First-principles data

When Sn3PS4F3 (space group R3, rhombohedral) is calculated with HSE06, the calculated least direct gap is 3.42 eV, the calculated band gap with spin-orbit coupling is 3.14 eV and the calculated least direct gap with spin-orbit coupling is 3.37 eV. We ran HSE06 on CaFeSbO5 (space group C2/c, monoclinic) and found that its calculated least direct gap is 4.02 eV and its calculated band gap with spin-orbit coupling is 4.02 eV.